Task: estimate the ωB97M-V/C-PCM//B3LYP-D4 result for In-P bond breaking by HF(aq) in InP modeled as an In(OH)2(H2O)-PH2 cluster (with 3 extra explicit water molecules and 1 M etchant, route where the new group first attaches to the metal) (remark: this method missed its lab check; the change with temperature is unreliable; the metal has fewer neighbors than in many solids, so may react far more easily than its film; the metal may hold too few waters; ωB97M-V's barriers on metals are below measured ones).
Answer: log10 of the Eyring rate per bond in s⁻¹ (80 °C, 1 mol/L of etchant) -0.8

Task: estimate the DLPNO-CCSD(T)/CBS//B3LYP-D4 plus ωB97M-V/SMD solvation result for acid hydrolysis of the Si–N bond in the silicon nitride cluster model Si(NH2)3-NHSiH3 by H3O⁺ in aqueous solution (3 added explicit waters, c(etchant) = 1 mol/L, along the associative path) (remark: this method missed its lab check; the change with temperature is unreliable; probably overstates the barrier, as another protonated group would leave first; another path, with a much lower barrier, may be taken instead; ωB97M-V's Si-N barriers are far below those from measured etch rates).
Answer: log10 of the Eyring rate per bond in s⁻¹ (80 °C, 1 mol/L of etchant) 2.1 and log10 of the Eyring rate per bond in s⁻¹ (160 °C, 1 mol/L of etchant) 3.9

Q: What does PBE0-D3(BJ)/SMD//B3LYP-D4 give for the aqueous cleavage of the Si-O bond of Si(OH)2-O in the ring Si(OH)2O(Si(OH)2O) (a cluster model of strained SiO2) by HF (3 added explicit waters, c(etchant) = 1 mol/L, along the associative path) (remark: this method missed its lab check; the change with temperature is unreliable)?
A: The log10 of the Eyring rate per bond in s⁻¹ (80 °C, 1 mol/L of etchant) is 7.6.

Q: What does PBE0-D3(BJ)/SMD//B3LYP-D4 give for hydrolysis of the Si–O bond in the SiO2 cluster model Si(OSiH3)F2-OSiH3 by H2O in aqueous solution (associative route in pure H₂O, 3 explicit waters in addition to the reactants) (remark: this method missed its lab check; the change with temperature is unreliable)?
A: The log10 of the Eyring rate per bond in s⁻¹ (80 °C, in pure water) is 4.3 and the log10 of the Eyring rate per bond in s⁻¹ (160 °C, in pure water) is 4.4.

Q: What does LC-ωPBE-D3(BJ)/SMD//B3LYP-D4 give for the aqueous cleavage of the Ga-O bond of Ga(OH)2(H2O)-OGa(OH)2(H2O) (a cluster model of Ga2O3) by Cl⁻ (3 further explicit waters, etchant at 1 mol/L, a path on which the metal first binds the new group) (remark: this method missed its lab check; the change with temperature is unreliable; the metal has fewer neighbors than in many solids, so may react far more easily than its film; the metal may hold too few waters; ωB97M-V's barriers on metals are below measured ones; forms with a further bridge, which can be much lower, were left out)?
A: The log10 of the Eyring rate per bond in s⁻¹ (80 °C, 1 mol/L of etchant) is 8.1.

Q: What does LC-ωPBE-D3(BJ)/SMD//B3LYP-D4 give for Si-Si oxidation in the SiH(SiH3)2-SiH3 silicon cluster model by H2SO5(aq) (extra explicit H2O: 3, etchant: 1 M and preassociated, oxidation: single-step) (remark: this method missed its lab check; the change with temperature is unreliable)?
A: The log10 of the Eyring rate per bond in s⁻¹ (80 °C, 1 mol/L of preassociated etchant) is -11.6 and the log10 of the Eyring rate per bond in s⁻¹ (130 °C, 1 mol/L of preassociated etchant) is -9.6.

Q: What does LC-ωPBE-D3(BJ)/SMD//B3LYP-D4 give for the aqueous cleavage of the Si-O bond of Si(OH)2-O in the ring Si(OH)2O(SiH2O)4 (a cluster model of SiO2) by water (3 further explicit waters, in pure water, associative path) (remark: this method missed its lab check; the change with temperature is unreliable)?
A: The log10 of the Eyring rate per bond in s⁻¹ (80 °C, in pure water) is -0.3 and the log10 of the Eyring rate per bond in s⁻¹ (160 °C, in pure water) is 0.2.

Task: estimate the PBE0-D3(BJ)/SMD//B3LYP-D4 result for the wet-chemical oxidation of silicon by an aqueous HF/H2O2 mixture as modeled at the Si-Si bond of the Si(SiH3)(OH)2-SiH3 cluster (1 mol dm⁻³ preassociated etchant, 3 further water molecules treated explicitly, oxidation in more than one elementary step) (remark: this method missed its lab check; the change with temperature is unreliable).
Answer: log10 of the Eyring rate per bond in s⁻¹ (80 °C, 1 mol/L of preassociated etchant) 0.3

Q: What does ωB97M-V/C-PCM//B3LYP-D4 give for the aqueous cleavage of the Ga-N bond of [Ga(OH)3-NH2]⁻ (a cluster model of GaN in an alkali) by water (microsolvated by 3 additional waters, hydrolysis in pure water) (remark: this method missed its lab check; the change with temperature is unreliable; the metal has fewer neighbors than in many solids, so may react far more easily than its film; the metal may hold too few waters; ωB97M-V's barriers on metals are below measured ones)?
A: The log10 of the Eyring rate per bond in s⁻¹ (80 °C, in pure water) is 12.9 and the log10 of the Eyring rate per bond in s⁻¹ (160 °C, in pure water) is 13.0.

Q: What does r2SCAN-D4/SMD//B3LYP-D4 give for Si(OH)3-SiH3 + 2 HF (aqueous Si–Si cleavage, Si cluster model) (3 extra explicit H2O, [preassociated etchant] = 1 M, associative mechanism) (remark: this method missed its lab check; the change with temperature is unreliable)?
A: The log10 of the Eyring rate per bond in s⁻¹ (80 °C, 1 mol/L of preassociated etchant) is 0.3.

Q: What does r2SCAN-D4/SMD//B3LYP-D4 give for the Si–O bond-breaking reaction between H2O and the organosilicate low-k model compound Si(CH3)3-OSiH3 in the aqueous phase (in neat water with 3 additional explicit waters, direct route without adduct formation) (remark: this method missed its lab check; the change with temperature is unreliable)?
A: The log10 of the Eyring rate per bond in s⁻¹ (80 °C, in pure water) is -9.1 and the log10 of the Eyring rate per bond in s⁻¹ (160 °C, in pure water) is -6.6.

Q: What does LC-ωPBE-D3(BJ)/SMD//B3LYP-D4 give for the wet-etch step in which aqueous H2O2 breaks the Ge-O bond of the SiGe cluster model GeH2(SiH3)-OH while keeping its own O-O bond (3 added explicit waters, c(etchant) = 1 mol/L, along the associative path) (remark: this method missed its lab check; the change with temperature is unreliable)?
A: The log10 of the Eyring rate per bond in s⁻¹ (80 °C, 1 mol/L of etchant) is -2.6.

Q: What does PBE0-D3(BJ)/SMD//B3LYP-D4 give for the NH3-assisted Si(OH)3-NHSiH3 + H2O reaction (aqueous Si–N cleavage, silicon nitride cluster model) (3 added explicit waters, c(etchant) = 1 mol/L, along the associative path) (remark: this method missed its lab check; the change with temperature is unreliable; ωB97M-V's Si-N barriers are far below those from measured etch rates)?
A: The log10 of the Eyring rate per bond in s⁻¹ (80 °C, 1 mol/L of etchant) is 2.3.

Q: What does ωB97M-V/C-PCM//B3LYP-D4 give for hydrolysis of the Si–Ge bond in the SiGe cluster model SiH(GeH3)2-GeH3 by H2O in aqueous solution (associative route in pure H₂O, 3 explicit waters in addition to the reactants) (remark: this method missed its lab check; the change with temperature is unreliable; ωB97M-V's barriers for Ge and SiGe are far above those from measured etch rates)?
A: The log10 of the Eyring rate per bond in s⁻¹ (80 °C, in pure water) is -8.1 and the log10 of the Eyring rate per bond in s⁻¹ (160 °C, in pure water) is -5.7.

Q: What does PBE0-D3(BJ)/SMD//B3LYP-D4 give for the aqueous cleavage of the Si-O bond of Si(OH)3-OAl(OH)2(H2O) (a cluster model of a silicate of Al) by water (3 further explicit waters, in pure water, associative path) (remark: this method missed its lab check; the change with temperature is unreliable; the metal has fewer neighbors than in many solids, so may react far more easily than its film; the metal may hold too few waters; forms with a further bridge, which can be much lower, were left out)?
A: The log10 of the Eyring rate per bond in s⁻¹ (80 °C, in pure water) is 0.3 and the log10 of the Eyring rate per bond in s⁻¹ (160 °C, in pure water) is 2.4.

Q: What does ωB97M-V/C-PCM//B3LYP-D4 give for the aqueous cleavage of the Ge-Si bond of Ge(SiH3)3-SiH3 (a cluster model of SiGe) by HF2⁻ (3 further explicit waters, etchant at 1 mol/L, direct path with no adduct) (remark: this method missed its lab check; the change with temperature is unreliable; ωB97M-V's barriers for Ge and SiGe are far above those from measured etch rates)?
A: The log10 of the Eyring rate per bond in s⁻¹ (80 °C, 1 mol/L of etchant) is -15.9.

Q: What does PBE0-D3(BJ)/SMD//B3LYP-D4 give for the aqueous cleavage of the Ge-Ge bond of GeH2(OH)-GeH3 (a cluster model of germanium) by HF (3 further explicit waters, etchant at 1 mol/L, associative path) (remark: this method missed its lab check; the change with temperature is unreliable; ωB97M-V's barriers for Ge and SiGe are far above those from measured etch rates)?
A: The log10 of the Eyring rate per bond in s⁻¹ (80 °C, 1 mol/L of etchant) is -9.1.

Q: What does r2SCAN-D4/SMD//B3LYP-D4 give for the aqueous cleavage of the Si-B bond of SiH2(OH)-BH3⁻ (a cluster model of boron-doped silicon) by OH⁻ (extra explicit H2O: 3, etchant: 1 mol/L, pathway: direct, no adduct) (remark: this method missed its lab check; the change with temperature is unreliable; continuum solvation is poor at so high a charge)?
A: The log10 of the Eyring rate per bond in s⁻¹ (80 °C, 1 mol/L of etchant) is -8.9.

Task: estimate the ωB97M-V/C-PCM//B3LYP-D4 result for the aqueous cleavage of the P-O bond of [PH(O)2-OCH2CH3]⁻ by acid hydrolysis with H3O⁺ (extra explicit H2O: 3, etchant: 1 mol/L, pathway: direct, no adduct) (remark: this method missed its lab check; the change with temperature is unreliable).
Answer: log10 of the Eyring rate per bond in s⁻¹ (80 °C, 1 mol/L of etchant) -1.9 and log10 of the Eyring rate per bond in s⁻¹ (160 °C, 1 mol/L of etchant) -0.4

Q: What does ωB97M-V/C-PCM//B3LYP-D4 give for HO2⁻ oxidation of the silicon–hydrogen bond of SiHF2-H in aqueous medium (3 additional explicit water molecules, 1 M etchant, stepwise oxidation) (remark: this method missed its lab check; the change with temperature is unreliable; probably too high, as this functional overestimates saddles with a long O-O bond)?
A: The log10 of the Eyring rate per bond in s⁻¹ (80 °C, 1 mol/L of etchant) is -0.1.

Task: estimate the LC-ωPBE-D3(BJ)/SMD//B3LYP-D4 result for Si-Si scission by HF(aq) (Si model cluster: SiH2(SiH3)-SiH3) (no further explicit waters, etchant at 1 mol/L, direct path with no adduct) (remark: this method missed its lab check; the change with temperature is unreliable).
Answer: log10 of the Eyring rate per bond in s⁻¹ (80 °C, 1 mol/L of etchant) -16.3

Q: What does r2SCAN-D4/SMD//B3LYP-D4 give for the NH3-aided aqueous reaction of water with the SiO2 model cluster Si(OSiH3)2(OH)-OSiH3 that breaks the Si–O bond (3 added explicit waters, c(etchant) = 1 mol/L, along the associative path) (remark: this method missed its lab check; the change with temperature is unreliable)?
A: The log10 of the Eyring rate per bond in s⁻¹ (80 °C, 1 mol/L of etchant) is 3.8.

Task: estimate the ωB97M-V/C-PCM//B3LYP-D4 result for the aqueous cleavage of the Ge-Si bond of Ge(OSiH3)3-SiH3 (a cluster model of SiGe under its native oxide) by F⁻ (3 further explicit waters, etchant at 1 mol/L, associative path) (remark: this method missed its lab check; the change with temperature is unreliable; B3LYP-D4 and ωB97M-V disagree, so the saddle may be misplaced; ωB97M-V's barriers for Ge and SiGe are far above those from measured etch rates).
Answer: log10 of the Eyring rate per bond in s⁻¹ (80 °C, 1 mol/L of etchant) -11.1

Task: estimate the PBE0-D3(BJ)/SMD//B3LYP-D4 result for acid hydrolysis of the Si–N bond in the silicon nitride cluster model Si(NH2)2F-NHSiH3 by H3O⁺ in aqueous solution (2 added explicit waters, c(etchant) = 1 mol/L, along the associative path) (remark: this method missed its lab check; the change with temperature is unreliable; probably overstates the barrier, as another protonated group would leave first; another path, with a much lower barrier, may be taken instead; ωB97M-V's Si-N barriers are far below those from measured etch rates).
Answer: log10 of the Eyring rate per bond in s⁻¹ (80 °C, 1 mol/L of etchant) 6.5 and log10 of the Eyring rate per bond in s⁻¹ (160 °C, 1 mol/L of etchant) 7.4